First-principles data

Compound & Symmetry & System & Method & Remark & Result \\
\hline
VTi$_{4}$CN$_{4}$ & R3m, rhombohedral & point defect $\mathrm{O_{N}}$ (site 3 of 4), x_O = 8.33% & DFT-PBE & - & average DOS within approximately ±0.4 eV of the Fermi level 0.486 states/eV per atom; spin polarisation in the vicinity of the Fermi level 9.33 %; total magnetization of the cell 1.894 μB; maximum local spin moment 0.651 μB \\
CrSr$_{3}$N$_{3}$ & P6$_{3}$/m, hexagonal & point defect $\mathrm{Cu_{Cr}}$, 1 out of 4 & DFT-r2SCAN & - & average DOS within approximately ±0.4 eV of the Fermi level 0.205 states/eV per atom; spin polarisation in the vicinity of the Fermi level 10.09 %; total magnetization of the cell 1.022 μB; maximum local spin moment 0.073 μB \\
Al$_{2}$Zr$_{5}$C$_{3}$ & R-3m, rhombohedral & point defect $\mathrm{Ta_{Zr}}$ (site 1 of 3), x_Ta = 20% & DFT-PBE & - & average DOS within approximately ±0.4 eV of the Fermi level 0.344 states/eV per atom \\
B2 AuZn & Pm-3m & In substituting for Au, 12.5% In & DFT-r2SCAN & - & average DOS within approximately ±0.4 eV of the Fermi level 0.238 states/eV per atom \\
ordered TiSi$_{0.5}$Ge$_{0.5}$ & C2/m, monoclinic & point defect $\mathrm{As_{Si}}$, x_As = 20% & DFT-PBEsol & - & average DOS within approximately ±0.4 eV of the Fermi level 0.620 states/eV per atom \\
NbCa$_{3}$O$_{4}$ & Pm-3m, cubic & - & DFT-PBEsol & - & average DOS within approximately ±0.4 eV of the Fermi level 0.391 states/eV per atom \\
Al4HfZrC5 & R3m & neutral Hf-on-Al antisite (site 1 of 4), 33-atom cell & DFT (LDA) & - & average DOS within approximately ±0.4 eV of the Fermi level 0.141 states/eV per atom \\
2H-LaBr2 & P63/mmc & - & optB88-vdW & doubtful & average DOS within approximately ±0.4 eV of the Fermi level 0.866 states/eV per atom \\
W2CTa & R-3m & Al substituting for Ta, 1 in 7 & DFT-PBEsol & - & average DOS within approximately ±0.4 eV of the Fermi level 0.508 states/eV per atom \\
PtTe & R-3m, rhombohedral & - & DFT-PBE & - & average DOS within approximately ±0.4 eV of the Fermi level 0.483 states/eV per atom \\
Ni$_{9}$Fe$_{2}$Mn & P-3m1, trigonal & - & DFT-PBEsol & - & average DOS within approximately ±0.4 eV of the Fermi level 0.793 states/eV per atom; spin polarisation in the vicinity of the Fermi level -36.66 %; maximum local spin moment 3.084 μB \\
NbTiZrN$_{3}$ & Imm2, orthorhombic & neutral point defect $\mathrm{Zr_{Nb}}$, 30-atom supercell & BLYP & - & average DOS within approximately ±0.4 eV of the Fermi level 0.395 states/eV per atom \\
CsAgF3 perovskite & I4/mcm & O substituting for F (5-fold site), 16.7% O & optB86b-vdW & - & average DOS within approximately ±0.4 eV of the Fermi level 0.470 states/eV per atom \\
ordered Ta$_{0.5}$Nb$_{0.5}$Al$_{3}$ & C2/m, monoclinic & - & DFT-PBEsol & - & average DOS within approximately ±0.4 eV of the Fermi level 0.171 states/eV per atom \\
MgSc$_{3}$C & Pm-3m, cubic & - & DFT-PBEsol & - & average DOS within approximately ±0.4 eV of the Fermi level 1.003 states/eV per atom; G$_{Hill}$ 49.41 GPa; Hill Young's modulus E$_{H}$ 125.0 GPa; elastic stiffness c11 134.5 GPa; elastic stiffness c12 65.73 GPa; elastic stiffness c44 62.99 GPa \\
ZnTa$_{2}$S$_{4}$ & P-3m1, trigonal & point defect $\mathrm{Cd_{Zn}}$, 1 out of 4 & MS2 & - & average DOS within approximately ±0.4 eV of the Fermi level 0.243 states/eV per atom \\
NbW3S2Se6 & P3m1 & - & DFT (LDA) & - & average DOS within approximately ±0.4 eV of the Fermi level 0.234 states/eV per atom \\
CoMnSb$_{6}$ & C2/m, monoclinic & neutral point defect $\mathrm{V_{Sb}}$ (site 1 of 4), 32-atom supercell & DFT-r2SCAN & - & average DOS within approximately ±0.4 eV of the Fermi level 0.337 states/eV per atom; spin polarisation in the vicinity of the Fermi level -31.96 %; total magnetization of the cell 10.8 μB; maximum local spin moment 3.657 μB \\
TaVS4 & P-6m2 & - & rev-vdW-DF2 & - & average DOS within approximately ±0.4 eV of the Fermi level 0.559 states/eV per atom; spin polarisation in the vicinity of the Fermi level -12.74 %; maximum local spin moment 0.807 μB \\
AuCu3-type In$_{3}$Y & - & - & r2SCAN+D3(BJ) & doubtful & average DOS within approximately ±0.4 eV of the Fermi level 0.357 states/eV per atom \\
TaZrHf$_{2}$Se$_{8}$ & P2/m, monoclinic & point defect $\mathrm{La_{Hf}}$ (site 2 of 2), 1 out of 4 & rev-vdW-DF2 & - & average DOS within approximately ±0.4 eV of the Fermi level 0.346 states/eV per atom \\
Al$_{3}$Cu$_{2}$ & P-3m1, trigonal & - & DFT-r2SCAN & - & average DOS within approximately ±0.4 eV of the Fermi level 0.232 states/eV per atom \\
Si$_{5}$C$_{3}$Ge$_{2}$ & Cm, monoclinic & point defect $\mathrm{P_{Si}}$ (site 5 of 5), 1 out of 15 & rev-vdW-DF2 & - & average DOS within approximately ±0.4 eV of the Fermi level 0.141 states/eV per atom \\
L10 ZnNi & P4/mmm, tetragonal & neutral point defect $\mathrm{V_{Ni}}$, 32-atom supercell & DFT-PBE & - & average DOS within approximately ±0.4 eV of the Fermi level 0.409 states/eV per atom \\